At the HSE06 on r2SCAN+rVV10 geometries level, Hf0.25Zr0.75O2 (polar orthorhombic Pca2₁) doped with La on 12.5% of the cation sublattice and charge-balanced by vacancies on 3.12% of O sites (stress-free, one quasi-random Zr21Hf7La4O62 cell, lowest unconstrained path found for polarization reversal in 32 formula units) (remark: not checked against measurements; the polar phase is strongly distorted) shows a ferroelectric switching barrier of 64.1 meV per formula unit.